DFT results

Compound & Space group & System & Functional & O–Ti bond length at the defect [Å] & Total magnetic moment (spin contribution) [Bohr magnetons] \\
\hline
molybdenite (MoS2) & P6_3/mmc & S-site O adjacent to Mo-site Ti, 2H polytype, lattice fixed to experiment, defect charge 0, point group Cs & DFT (r2SCAN) & 1.990 & 0 \\